Computed values

According to r²SCAN+rVV10, Sb6S3Se2Te4 (space group Cm) has a mean electron mass of 0.16 electron masses.
According to r²SCAN+D4, a neutral As-on-In antisite defect (site 1 of 3) in monoclinic ordered InAs₀.₆Sb₀.₄ (space group C2/m) (30-atom cell, from the pure elements) has a defect formation energy of 0.61 eV.
At the DFT (PBEsol) level, a (101) slab of tetragonal Fe₅Pt₃Pd₂ (space group P4/mmm) (10.6 Å film) shows a surface energy of 2.38 J/m².
At the DFT (PBEsol) level, MnZn6Ga6 (space group C2/m) shows a computed band gap of 0.00 eV.
At the SOGGA level, orthorhombic CdIrAl₂ (space group Cmcm) shows a volume of 16.9 Å³ per atom.
According to hybrid DFT (HSE06), substitutional As on the Se site (site 3 of 3) in trigonal NbMoSe₃Te (space group P3̄m1) (1 in 18) (remark: doubtful: it includes the strain energy of another functional's geometry) has a substitution energy of 1.55 eV.
According to SevenNet-l3i5 (machine-learned potential), orthorhombic BaCa₂Ni₃Sn₃Ge₆ (space group Fmm2) has a shear modulus (Hill average) of 17.05 GPa, a Young's modulus (Hill average) of 47.18 GPa, a highest zone-centre vibration of the computed cell of 243.7 cm⁻¹, an energy of mixing from BaNiSnGe2 and CaNiSnGe2 in the I4mm structure of 1.394 meV/atom, a Poisson's ratio (Hill average) of 0.384 and a longitudinal speed of sound in a polycrystal of 3.818 km/s.
According to vdW-DF-cx, Au2AgZn (space group R-3m) has a density of states within about 0.2 eV of the Fermi level of 0.252 states/eV per atom and a mean Fermi velocity of 11.81 10⁵ m/s.